Simulation summary

compound & system & functional & remark & result \\
\hline
amorphous In-Ga oxide (In:Ga = 1:5) & O atom (bonded to 3 Ga; 2.86 Å from the defect) at interstitial H (charge -1; as H on metal; nearest metals Ga at 1.5 Å, Ga at 2.7 Å, Ga at 2.8 Å, Ga at 2.9 Å and Ga at 3.1 Å) & r²SCAN & such values missed their lab check; a learned potential made the glass; usually not the lowest form at this charge & quadrupole coupling C_Q of ¹⁷O 5.48 MHz; field-gradient asymmetry η 0.43 \\
a-In-Zn-O (cation ratio In:Zn = 1:2) & O atom (bonded to 1 In and 3 Zn; 3.66 Å from the defect) at interstitial H (charge +1; as a hydroxyl; nearest metals Zn at 2.2 Å, In at 2.5 Å, In at 2.7 Å, Zn at 2.8 Å and Zn at 2.9 Å) & LAK on r²SCAN geometries & such values missed their lab check; a learned potential made the glass & quadrupole coupling C_Q of ¹⁷O -1.89 MHz \\
a-In-Ga-O (cation ratio In:Ga = 3:1) & O atom (bonded to 3 In at 2.09 to 2.10 Å), defect-free, melt-quenched sample 7 & LAK on r²SCAN geometries & such values missed their lab check; a learned potential made the glass & quadrupole coupling C_Q of ¹⁷O 3.32 MHz \\
a-Ga-Zn-O (cation ratio Ga:Zn = 1:2) & O atom (bonded to 5 Zn; to 4 Zn without the defect; 3.20 Å from the defect) at interstitial H (charge +1; as a hydroxyl; nearest metals Zn at 2.4 Å, Zn at 2.5 Å, Ga at 2.6 Å, Zn at 2.7 Å and Ga at 3.4 Å) & r²SCAN & such values missed their lab check; a learned potential made the glass; includes a lasting rearrangement of the glass & quadrupole coupling C_Q of ¹⁷O 1.72 MHz; field-gradient asymmetry η 0.06 \\
amorphous 2:1:3 indium-gallium-zinc oxide & O atom (bonded to 2 In and 1 Zn; 2.46 Å from the defect) at an O vacancy with two H 3.6 and 3.9 Å away (charge +2; as one H on metal and a hydroxyl; the missing O was bonded to 1 In and 3 Zn; the metals nearest to the vacant site are Zn at 1.7 Å, Zn at 2.2 Å, Zn at 2.2 Å, In at 2.5 Å and Zn at 3.0 Å) & LAK on r²SCAN geometries & such values missed their lab check; a learned potential made the glass & quadrupole coupling C_Q of ¹⁷O 5.12 MHz \\
a-In-Zn-O (cation ratio In:Zn = 2:1) & O atom (bonded to 2 In and 2 Zn; 3.35 Å from the defect) at interstitial H (charge +1; as a hydroxyl; nearest metals In at 2.6 Å, In at 2.7 Å, In at 2.7 Å, Zn at 2.8 Å and In at 2.9 Å) & LAK on r²SCAN geometries & such values missed their lab check; a learned potential made the glass; includes a lasting rearrangement of the glass & quadrupole coupling C_Q of ¹⁷O 3.16 MHz \\
Ga₂O₃ with an amorphous structure & O atom (bonded to 4 Ga; 3.88 Å from the defect) at interstitial H (charge -1; as a hydroxyl; nearest metals Ga at 2.4 Å, Ga at 2.6 Å, Ga at 2.8 Å, Ga at 2.8 Å and Ga at 2.9 Å) & LAK on r²SCAN geometries & such values missed their lab check; a learned potential made the glass; metals trap two of the electrons & quadrupole coupling C_Q of ¹⁷O 2.93 MHz \\
amorphous 1:4:1 indium-gallium-zinc oxide & O atom (bonded to 1 In and 2 Ga; 2.35 Å from the defect) at interstitial H (charge -1; as a hydroxyl; nearest metals Zn at 2.7 Å, In at 2.7 Å, In at 3.1 Å, Zn at 3.2 Å and Ga at 3.3 Å) & LAK on r²SCAN geometries & such values missed their lab check; a learned potential made the glass; metals trap two of the electrons, and in HSE06 such forms are almost never as stable as charge +1 & quadrupole coupling C_Q of ¹⁷O 4.30 MHz \\
a-Ga-Zn-O (cation ratio Ga:Zn = 1:1) & O atom (bonded to 2 Ga and 1 Zn at 1.81 to 1.93 Å), defect-free, melt-quenched sample 7 & r²SCAN with semicore states & such values missed their lab check; a learned potential made the glass & quadrupole coupling C_Q of ¹⁷O 5.12 MHz \\
amorphous 3:2:1 indium-gallium-zinc oxide & O atom (bonded to 3 In and 1 Ga at 1.83 to 2.64 Å), defect-free, melt-quenched sample 3 & r²SCAN with semicore states & such values missed their lab check; a learned potential made the glass & quadrupole coupling C_Q of ¹⁷O 2.93 MHz \\
a-In-Ga-O (cation ratio In:Ga = 1:2) & O atom (bonded to 2 In and 2 Ga at 1.92 to 2.34 Å), defect-free, melt-quenched sample 5 & LAK on r²SCAN geometries & such values missed their lab check; a learned potential made the glass & quadrupole coupling C_Q of ¹⁷O 4.38 MHz \\
amorphous In-Ga-Zn oxide (In:Ga:Zn = 10:1:1) & O atom (bonded to 4 In; 3.84 Å from the defect) at an O vacancy holding one H (charge -1; as H on metal; the missing O was bonded to 2 In and 1 Ga; nearest metals In at 1.6 Å, In at 2.1 Å, Ga at 2.4 Å, Zn at 3.6 Å and In at 3.9 Å) & r²SCAN & such values missed their lab check; a learned potential made the glass; it may ionize in a larger cell; metals trap two of the electrons, and in HSE06 such forms are almost never as stable as charge +1 & quadrupole coupling C_Q of ¹⁷O 1.96 MHz; field-gradient asymmetry η 0.74 \\